{"formula": "α-cristobalite SiO2(101) slab with single (Q3) silanols at a coverage of 4.9 nm⁻²", "case": "Mo atom (in C6H18MoN3; bonded to 3 N, and to O of the surface) of the adsorbed product of the step O-H* + Mo(NMe2)4 → O-Mo(NMe2)3* + HNMe2, surface coverage 0.61 nm⁻²", "xc": "PBEsol ΔSCF on r2SCAN+rVV10 geometries", "remark": "its lab check passed, but had no case like this; its calibration, in a metal, may not carry over; the product may have lower forms; less sure for a transition metal in a compound", "BE(Mo 3d5/2) relative to E_vac of the surface prior to adsorption (single-line experimental calibration) [eV]": 234.29}
{"formula": "Se vacancy near the interface of amorphous Al2O3 on monolayer WSe2", "case": "1.5 Å into the monolayer WSe2 from interface 2, at a site bonded to 3 W, Fermi level at the VBM of monolayer WSe2, against trigonal Se", "xc": "HSE06+D3(BJ)", "remark": "one site in one model; not converged with the cell's size; not checked against measurements", "E_f (q = -2) [eV]": 6.54}
{"formula": "Mg-W co-doped m-ZrO2 (P21/c), 6.25 cat% Mg and 6.25 cat% W", "case": "cell and ions relaxed to zero stress, single Zr28Mg2W2O64 SQS cell", "xc": "DFT-LDA", "remark": "not checked against measurements", "total energy difference with respect to the polar Pca2_1 polymorph [meV per formula unit]": -34.0}
{"formula": "magnesium zinc selenide MgZnSe2", "sg": "P-4m2, No. 115", "case": "zirconium at the zinc position, ordered alloy", "xc": "HSE06 hybrid DFT", "remark": "less sure for a partly filled d or f shell; the host's gap may be too narrow", "(2+/1+) charge transition level above the VBM [eV]": 1.55, "(2+/1+) charge transition level below the CBM [eV]": 1.40, "(1+/0) charge transition level above the VBM [eV]": 2.63, "donor ionization energy (1+/0) [eV]": 0.31}
{"formula": "wurtzite-phase Al0.86B0.14N (0001) layer between two grounded Mo-terminated MoN (0001) contacts", "case": "N = 8 cation planes, zigzag-chain ordering of the minority cation, MoN (NiAs type) strained to the film, monodomain", "xc": "PBEsol on r2SCAN+rVV10 geometries", "remark": "the same calculation in HSE06 missed its lab check; the electrode is strained by up to 6.4%; an interface reacted", "electron SBH at the interface on the tail side of the polarization vector [eV]": 1.97, "n-type SBH (polarization into the interface) [eV]": 2.15, "hole Schottky barrier height with polarization pointing away from the interface [eV]": 2.45, "φBp at the interface where P points from the film into the electrode [eV]": 2.27}
{"formula": "GaN(10-10), with one OH on each top Ga and one H on each top N", "case": "etch step *Ga + *NH + HF(g) + HF(g) → *Ga-F + *NH-H + HF(g) (HF splitting its H-F bond over Ga and NH, with a second HF as the proton's relay), 0.99 nm² cell", "xc": "HSE06-D3(BJ)//r2SCAN+rVV10", "theoretical band gap of the thin slab before the reaction step, including surface states [eV]": 3.84, "slab valence band maximum (VBM) including surface states, relative to vacuum, before reaction [eV]": -7.14, "E_LUMO − E_vac of the slab before reaction [eV]": -3.30, "theoretical electronic band gap of the thin slab model at the end of the step, including surface states, with any evolved gas removed [eV]": 3.85, "slab HOMO energy vs. vacuum after reaction, with any gas-phase product removed [eV]": -7.40, "E_LUMO − E_vac of the slab (after the step, any gaseous product desorbed) [eV]": -3.56}
{"formula": "3C-SiC", "sg": "F-43m", "case": "Se on Si's site next to a vacancy of Si, in the lowest form on its migration path", "xc": "r2SCAN meta-GGA", "remark": "not checked against measurements", "lowest principal elastic dipole moment at charge +1 and EF = Ev (positive sign: defect expands the lattice) [eV]": -26.0, "intermediate principal double-force moment of the defect (elastic dipole, positive = expansive), charge +1, Fermi level at the top of the valence band [eV]": -1.2, "largest principal elastic dipole component, q = +1, Fermi level referenced to and set at the VBM (positive sign for lattice dilation) [eV]": 5.7}
{"formula": "the reaction AlH3(N(CH3)3)* → AlH3* + N(CH3)3* on Mo(110) precovered with 10.7 O per nm²", "case": "1.12 nm² cell", "xc": "harmonic transition-state theory on r2SCAN+rVV10//rev-vdW-DF2", "remark": "the same calculation in rev-vdW-DF2 missed its lab check on clean surfaces' barriers; the layer has a lower arrangement that the search missed; the layer rearranges into a higher form than its reference, and a lower one may exist; only an estimate, as no saddle converged; may be too fast, as any rise to the separated fragments isn't counted; further bonds break past the saddle", "log10 of the reactive uptake coefficient at 300 °C, excluding site blocking by the layer": 0.0}
{"formula": "amorphous indium gallium zinc oxide with an atomic ratio of In:Ga:Zn = 1:3:2", "case": "Zn atom (bonded to 4 O; 3.45 Å from the defect) at interstitial H (charge -1; as H on metal; nearest metals Ga at 1.6 Å, Zn at 1.8 Å, Ga at 3.1 Å, In at 3.2 Å and Ga at 3.3 Å)", "xc": "HSE06 on r2SCAN geometries", "remark": "such values missed their lab check; a learned potential made the glass; usually not the lowest form at this charge", "zinc-67 quadrupolar coupling C_Q [MHz]": -22.4}
{"formula": "amorphous indium gallium zinc oxide with an atomic ratio of In:Ga:Zn = 1:2:1", "case": "Zn atom (neighbours O at 1.85, 1.86 and 1.92 Å; nearest metal Ga at 3.00 Å; 3.15 Å from the defect) at interstitial H (charge +1; as a hydroxyl; nearest metals Ga at 2.5 Å, In at 2.7 Å, In at 3.0 Å, Zn at 3.0 Å and Ga at 3.1 Å)", "xc": "r2SCAN ΔSCF", "remark": "not checked against measurements; a learned potential made the glass; without the cell's charged background, about 0.2 eV higher per unit of positive charge", "Zn 2p core-level binding energy shift relative to the Zn average in the defect-free film [eV]": 0.48}
{"formula": "reaction Si3H8* → SiH3SiH2* + SiH3* on Si-terminated NbSi2(10-12) precovered with 7.8 CH3O per nm²", "case": "surface cell area 1.53 nm²", "xc": "harmonic transition-state theory on optB88-vdW//rev-vdW-DF2", "remark": "the same calculation in rev-vdW-DF2 missed its lab check on clean surfaces' barriers; the surface itself rearranges; only an estimate, as no saddle converged", "log10 of the reactive uptake coefficient at 300 °C, excluding site blocking by the layer": -20.6}
{"formula": "reaction CH3C(O)OOH + Si(OH)3(PH2) → CH3COOH + Si(OH)3(OPH2) in aqueous solution", "case": "undissociated species, c = 1 mol/L, pure H2O as implicit solvent only", "xc": "LC-ωPBE-D3(BJ)/SMD//B3LYP-D4", "remark": "checked against only a few measurements", "change in Gibbs energy on reaction at 25 °C [kJ/mol]": -401.5}
{"formula": "gallium arsenide", "case": "rhodium at the gallium position, net magnetization 2 μB (q = 0), 3 μB (q = -1)", "xc": "DD-r2SCAN", "remark": "the spin is unsure; the carrier changes its orbital on the way; from an extrapolated curve; such barriers missed their lab check, and real ones can be far lower", "height of the crossing point above the initial-state minimum in the configuration coordinate diagram, hole capture at q = -1 [eV]": 0.62}
{"formula": "rutile GeO2", "sg": "P42/mnm", "case": "Fe on Ge's site, charge -1, spin 5/2, about D2h symmetry, nucleus: O with 2 Ge at 1.83 Å and 1 Fe at 1.99 Å, 1.99 Å from the atom with the most spin, mean of 2 alike", "xc": "r2SCAN on HSE06 geometries", "remark": "in a test radical the isotropic part was over 25% off the all-electron value", "a_iso(¹⁷O) [MHz]": -18.0, "axial component of the ¹⁷O hyperfine tensor, (A∥ − A_iso)/2 [MHz]": -2.23}
{"formula": "first-layer C_Si antisite with one dangling bond and three C nearest neighbors close to the SiO2 interface on the polar surfaces of 4H-SiC (model 4)", "case": "0.9 Å into the 4H-SiC from interface 1, the Si face, (0001), of 4H-SiC against SiO2, total charge 0, reaction: C-H + NH3 → C-NH2 + H2", "xc": "RPBE", "remark": "one path at one site in one model; the bonds that change differ from those named; not checked against measurements", "barrier for the forward reaction [eV]": 4.02, "reverse reaction barrier [eV]": 2.92, "ΔE_rxn [eV]": 1.10}
{"formula": "amorphous Ga-Zn-O with Ga:Zn = 5:1", "case": "Ga atom (bonded to 5 O at 1.87 to 2.09 Å), pristine, quenched model 3", "xc": "HSE06 on r2SCAN geometries", "remark": "such values missed their lab check; a learned potential made the glass", "C_Q (e²qQ/h) of ⁷¹Ga [MHz]": 16.1}
{"formula": "(CH3)2NNH2* → N(CH3)2* + NH2* on Ru(0001) precovered with 5.9 Cl atoms/nm²", "case": "surface cell area 1.02 nm²", "xc": "harmonic transition-state theory on RPBE//rev-vdW-DF2", "remark": "any barrier to entering the layer is left out; may be too fast, as any rise to the separated fragments isn't counted", "log10 of the reactive uptake coefficient at 300 °C, excluding site blocking by the layer": -13.0}
{"formula": "W substituting for Cu at the coincidence interface of Al-terminated θ-CuAl2(001) with Ta-terminated WC-type TaN(0001)", "case": "most stable site, one solute atom per 1.08 nm², matched at 3:15 surface cells, rotated by 15°, TaN strained by 0.1% and -3.7%", "xc": "r2SCAN meta-GGA", "remark": "an idealized interface, with no sites tried inside the TaN", "shortest W-Al distance from the solute [Å]": 2.57, "shortest W-Cu distance from the solute [Å]": 2.60, "Bader partial charge of the W impurity atom [e]": -2.60, "tungsten solute atomic volume from Voronoi analysis [Å3]": 14.1}
{"formula": "Ga on Hf's site near the interface of amorphous HfO2 on amorphous InGa3Zn2O8", "case": "0.8 Å into the amorphous HfO2 from interface 2, at a site bonded to 6 O", "xc": "TASK", "remark": "one site in one model; shallow levels aren't counted", "equilibrium trap charge state with EF at Ev of a-InGa3Zn2O8 [e]": 1, "stable charge q with the Fermi energy at the amorphous InGa3Zn2O8 conduction-band edge [e]": -1}
{"formula": "bare Pt(111) surface", "case": "ordered monolayer of the thiol C2H6S (R-SH → RS* + ½ H2, R = ethyl), coverage 3.75 molecules nm⁻², 1 per surface cell", "xc": "BEEF-vdW on rev-vdW-DF2 geometries", "remark": "this kind of calculation missed its lab check; such changes were mostly too negative", "work-function modification Δϕ due to the coating [eV]": -1.93}
{"formula": "hydroxylated α-Al2O3(0001), with 15.3 bridging OH per nm²", "case": "reaction O-H* + InMe2(dmp) → O-InMe(dmp)* + CH4 (first ligand exchange; dmp = 3-dimethylaminopropyl), 1.37 nm² cell", "xc": "r2SCAN+rVV10", "remark": "this method missed its lab check on barriers", "activation energy Ea measured from the adsorbed state [eV]": 0.99, "energy of the transition state with respect to the infinitely separated reactants [eV]": -0.09, "reverse barrier from the adsorbed products [eV]": 1.45, "maximum rise in energy from any state to a later one on the full reaction and desorption profile [eV]": 0.99}
{"formula": "SiH2(OH)-GeH3 + OH⁻ + N(CH3)4⁺ reaction (aqueous, Si-Ge cleavage, SiGe cluster model)", "case": "3 additional explicit water molecules, 1 M preassociated etchant, associative pathway", "xc": "r2SCAN-D4/SMD//B3LYP-D4", "remark": "this method missed its lab check", "reactant-complex free energy at 25 °C, referenced to the free reactants [kJ/mol]": -25.1, "ΔG‡(TS1) vs. separated reactants (Si–O formation + H transfer, 25 °C) [kJ/mol]": 27.6, "ΔG for forming the first intermediate, an adduct, from the separate reactants at 25 °C [kJ/mol]": -0.9, "relative free energy of TS2 at 25 °C (Si-Ge cleavage, separated reactants taken as zero) [kJ/mol]": 1.5, "G_rel of intermediate 2 after bond scission and attachment of a new group to the center (25 °C, reference: separated reactants) [kJ/mol]": -40.1, "Gibbs energy ΔG of transition state 3 (hydrogen transfer step) with respect to infinitely separated reactants at 25 °C [kJ/mol]": -34.3}
{"formula": "the reaction N2O* → N2* + O* on Ir(111) precovered with 1.9 hfac per nm²", "case": "1.61 nm² cell, hfac: hexafluoroacetylacetonate", "xc": "rev-vdW-DF2", "remark": "this method missed its lab check on clean surfaces' barriers; the clean surface's cell may differ in width", "difference in gas-referenced transition-state energy between the covered and clean surfaces (covered − clean) [eV]": 0.13}
{"formula": "Ru(C2H4)F4* dissociation into RuF4* and C2H4* on the Al/Ru-terminated RuAl(110) surface", "xc": "optB88-vdW//rev-vdW-DF2", "remark": "this method puts whole depositions too far uphill", "reaction energy at infinite separation of the adsorbed species [eV]": -0.41}
{"formula": "gallium antimonide", "case": "yttrium at the gallium position, neutral charge state, relaxed off-site Y, interstitial-vacancy-like configuration", "xc": "PBEsol (partly with r2SCAN force constants) + T-matrix", "remark": "not checked against measurements; from a small supercell, whose images affect the defect strongly; the host's gap nearly or wholly closes in this functional", "first (lowest) phonon-scattering resonance frequency, from phase shifts, whether sharp or broad [THz]": 1.2}
{"formula": "lone Ni adatom at a square-microfaceted A step on Pd(111)", "xc": "transition-state theory on r2SCAN+rVV10 with PBEsol's prefactor", "remark": "this method missed its lab check on barriers; the slab's magnetism may be an artefact; only a scale, as the barrier is under 3 kT", "adatom jump rate per path on the terrace at 400 °C [s⁻¹]": 1.8e+11}
{"formula": "zirconium diboride", "sg": "P6/mmm, No. 191", "case": "manganese at the zirconium position, chemical potentials bounded by the elemental phases or spontaneous vacancy formation, competing compounds not considered", "xc": "optB86b-vdW on r2SCAN geometries", "remark": "not checked against measurements; may not be converged with the cell's size", "dissolution energy of Mn from bulk Mn (Zr-rich) [eV]": 3.52, "dissolution energy of Mn from bulk Mn (B-rich) [eV]": 0.36}
{"formula": "hydroxylated anatase TiO2(001) surface with a terminal OH density of 4.7 nm⁻²", "case": "reaction O-H* + ZrCp(NMe2)3 → O-Zr(C5H5)(NMe2)2* + HNMe2 (first ligand exchange), 1.28 nm² surface cell", "xc": "RPBE//r2SCAN+rVV10", "remark": "r2SCAN+rVV10 missed its lab check on barriers; no saddle was found; the barrier from the intact adsorbed state is unknown", "maximum uphill energy along the full pathway through desorption, from any state to any later one [eV]": 0.48}
{"formula": "the gas-phase protolysis MoO2Br2 + PH3 → MoO2(PH2)Br + HBr", "xc": "r2SCAN-D4//ωB97X-D3(BJ)", "remark": "the same calculation in ωB97M-V missed its lab check on activation energies", "ΔH‡ (298 K, singlet path, vs. separated reactants) [kJ/mol]": 108.9}
{"formula": "cobalt monosilicide", "sg": "P2_13, No. 198", "case": "suspended (100)-oriented film, 1.75 nm in thickness,, 32 atomic layers, Co/Si termination on both surfaces, each cut 0.87 Å above the next Co/Si layer, ordered O adlayer on the top surface at 5.2 atoms/nm², T = 300 K, transport along the higher-conductance in-plane <100> direction", "xc": "r2SCAN meta-GGA", "remark": "not checked against measurements; magnetic here, unlike the bulk, perhaps spuriously", "ballistic conductance per unit width [G₀/nm]": 3.34, "area-normalized ballistic conductance [×10¹⁵ S/m²]": 0.148, "ballistic G/A as a fraction of the bulk value": 2.25, "conductivity normalised by its bulk value at the same constant τ": 2.40, "percentage of ballistic conductance carried by majority-spin electrons [%]": 57}
{"formula": "hydroxylated bixbyite In2O3(111), OH_br density = 3.4 nm⁻² (br = bridging)", "case": "reaction OH* + H2S → SH* + H2O (surface group's replacement), 1.78 nm² surface cell", "xc": "transition-state theory on HSE06-D3(BJ)//r2SCAN+rVV10", "remark": "not checked against measurements; a barrierless path may exist; the product isn't quite the equation's; the saddle may be that of another motion", "base-10 logarithm of the rate constant (s⁻¹) at 100 °C, with an intermediate as the initial state": 9.5, "base-10 logarithm of the rate constant (s⁻¹) at 200 °C, with an intermediate as the initial state": 10.1, "base-10 logarithm of the rate constant (s⁻¹) at 300 °C, with an intermediate as the initial state": 10.5, "base-10 logarithm of the rate constant (s⁻¹) at 400 °C, with an intermediate as the initial state": 10.7}
{"formula": "zinc-blende aluminum phosphide", "case": "zinc in an interstitial position, charge state +2", "xc": "DFT (PBEsol)", "Zn self-force constant (same in all directions) [eV/Å²]": 6.3}